DFT results

The (100) surface of Pd2PtCo3O6 [C2/m] (6.3 Å film) was studied in DFT (LDA), where its WF equals 5.68 eV. Within DFT (PBEsol), NiPt$_2$Pd(110) [Pmmm] (8.9 Å thick film) is found to have a WF of 5.51 eV. Within DFT (PBE), TaAsP(110) [C2/m] (12.3 Å thick film) is found to have a WF of 5.03 eV. Within HSE03, MgGeN$_2$(10$\bar{1}$0) [R$\bar{3}$m] (5.1 Å thick film) (remark: doubtful: the step to a band edge, which was taken from another method's bands, may not hold here) is found to have a WF of 3.52 eV. Within DFT (PBE), ZrHfC$_2$(110) [P4/mmm] (7.0 Å thick film) is found to have a WF of 3.83 eV. MnNbBaAs$_2$(100) [I$\bar{4}$m2] (4.0 Å thick film) was studied in DFT (PBEsol), where its WF equals 4.03 eV. The (11-20) surface of SrSi2 [R-3m] (3.9 Å film) was studied in PW91, where its WF equals 2.55 eV. A (010)-oriented slab of TiSi (approximately 8 Å thick) was studied in DFT (PBEsol), where its WF equals 3.66 eV. A 2D sheet of WPI [P6$_3$mc] (3-layer) was studied in PBE+D3(BJ) (remark: doubtful), where its WF equals 3.10 eV. Within DFT (PBE), CuNiCo(010) [Imm2] (5.4 Å thick film) is found to have a WF of 4.80 eV. MoWN$_2$(11$\bar{2}$0) [P3m1] (4.4 Å thick film) was studied in DFT (PBEsol), where its WF equals 3.72 eV. A (11$\bar{2}$0)-oriented slab of TaC (approximately 11 Å thick) was studied in DFT (LDA), where its WF equals 4.35 eV. The (110) surface of CuSe2 [Pnnm] (7.9 Å film) was studied in DFT (PBE), where its WF equals 5.11 eV. The (100) surface of Ni2InSb [Pmn21] (3.8 Å film) was studied in DFT (PBE), where its WF equals 4.24 eV. Within DFT (PBE), the (11-20) surface of HfZrCN [P3m1] (4.8 Å film) is found to have a WF of 3.41 eV. A (001) film of GaN (about 8 Å thick, with Ti for the outermost Ga) was studied in DFT (PBEsol), where its WF equals 2.39 eV.